Computed values

Formula & System & Theory & Remark & Mean H-Al ICOHP (added H bonded to 2 Al) [eV] & Mean H-Al bond order ICOBI (added H bonded to 2 Al) \\
\hline
initially bare Al(100), after adsorbing 3.1 H per nm² & 1.27 nm² cell & r²SCAN+rVV10 & from a provisional projection & -3.14 & 0.40 \\